At the r2SCAN with semicore states level, an O atom (bonded to 1 In and 2 Zn at 1.94 to 2.06 Å) in amorphous indium-zinc oxide (1:5 In:Zn) (defect-free, quenched sample 6) (remark: such values missed their lab check; a learned potential made the glass) shows a ¹⁷O C_Q of 2.59 MHz. According to rev-vdW-DF2, the band of the symmetric N-H stretch of NH2 bonded to Hf (one mode per cell) at the reacting site after the step O-HfI3* + NH3 → O-HfI2(NH2)* + HI (earlier: HfI4 binds at O-H and loses I as HI) on (101) surface of α-cristobalite SiO2 with 4.9 Q³ silanols/nm² (1.6 nm² cell) (remark: the product may have lower forms) has an average bond length for the stretching mode of 1.024 Å. According to PBEsol, cubic (zinc blende) GaN with 18.8 cation% substitutional Mg and compensating N vacancies (6.25% of N sites) (stress-free, one quasi-random Ga39Mg9N45 cell) (remark: not checked against measurements) has an energy relative to the wurtzite-type (B4) structure of 35.8 meV per formula unit. At the HSE06//r2SCAN+rVV10 level, HCl adsorbed at 3.1 nm⁻² on hydroxylated bixbyite Y2O3(111) bearing 3.1 bridge-bonded OH per nm² (1.94 nm² cell) (remark: a rebuilt layer, which a real surface needn't reach) shows a ΔE_vac vs. the unmodified surface (referenced to the potential deep in the slab) of 0.92 eV. According to rev-vdW-DF2, the fragmentation of adsorbed SiH3N(CH3)2 into adsorbed SiH2N(CH3)2 and one hydrogen adatom on the Si-terminated (111) face of C54 TiSi2 precovered with iodine at an areal density of 5.9 atoms/nm² (1.36 nm² cell) (remark: this method missed its lab check on clean surfaces' barriers; an adsorbed state may be short-lived; the layer has a lower arrangement that the search missed; the saddle has no imaginary mode on a rigid slab; the surface itself rearranges) has a forward activation barrier from the adsorbed reactant of 0.73 eV. At the B3LYP-D4/C-PCM with no outer waters level, Zn(C2H8N2)3²⁺ (aq) (octahedral, singlet, ligand bound by 6 amine N; ligand, in any protonation state: ethylenediamine) shows a N–H distance for the bond involving the most positive hydrogen atom of 1.021 Å, a zero-point energy of 899.8 kJ/mol and a coordination number of Zn of 6. At the HSE06 on r2SCAN geometries level, an O atom (bonded to 3 Ga; 3.01 Å from the defect) at interstitial H (charge +1; as a hydroxyl; nearest metals Ga at 2.4 Å, Ga at 2.4 Å, Ga at 2.4 Å, Ga at 2.5 Å and Ga at 2.9 Å) in amorphous gallium-zinc oxide (5:1 Ga:Zn) (remark: such values missed their lab check; a learned potential made the glass) shows a ¹⁷O C_Q of 5.75 MHz. At the r2SCAN level, F migration along the Σ9 (114)[1-10] symmetrical tilt grain boundary in fcc Ir (remark: this method missed its lab check) shows an Ea along [1-10], with any defect formation energy included of 0.98 eV, an Ea along [22-1], with any defect formation energy included of 3.52 eV, an activation energy difference relative to bulk diffusion, along the easiest direction of -1.96 eV and a segregation-corrected activation energy difference, Qgb + E_seg − Q_bulk (easiest direction) of -3.62 eV. According to B3LYP-D4/C-PCM, the aqueous cleavage of the Ge-Ge bond of GeH3-GeH3 (a cluster model of germanium) by F⁻ with NH4⁺ (3 further explicit waters, etchant at 1 mol/L, its parts already together, direct path with no adduct) (remark: this method missed its lab check; ωB97M-V's barriers for Ge and SiGe are far above those from measured etch rates) has a rise in G at 25 °C evaluated between the same two points as the ωB97M-V barrier of 157.1 kJ/mol. At the harmonic transition-state theory on optB88-vdW//rev-vdW-DF2 level, the reaction CHCHC* → CHC* + CH* on Al-terminated D023-ZrAl3(110) (remark: the same calculation in rev-vdW-DF2 missed its lab check on barriers) shows a log10 kf(200 °C) in s⁻¹ of -0.2, a log10 kf(300 °C) in s⁻¹ of 2.2, a log10 kf(400 °C) in s⁻¹ of 3.9 and a 300 °C reverse rate constant per site at unit coverages, log10(k/s⁻¹) of 5.2. At the DD-r2SCAN level, a Be(C)-O(C) pair in cubic diamond (carbon) (in its lowest form at each charge) shows a min eig(Pij), elastic dipole tensor, q = -2, EF − E_VBM = 0 (positive for expansion) of 6.1 eV, an intermediate principal double-force moment of the defect (elastic dipole, positive = expansive), charge -2, Fermi level at the top of the valence band of 8.2 eV and a P1 in the -2 charge state for EF = Ev (elastic dipole principal values ordered P1 ≥ P2 ≥ P3, positive for dilatation of the crystal) of 40.5 eV. According to rev-vdW-DF2, surface-bound Al(N(CH3)2)3Cl on Ni2Al3(10-11) with aluminum termination has a sum of net atomic Bader charges over the adsorbate of -1.17 e, a Δφ on adsorption at 1.93 nm² per adsorbate of -0.37 eV and a harmonic ν_max of the adsorbate of 3040 1/cm.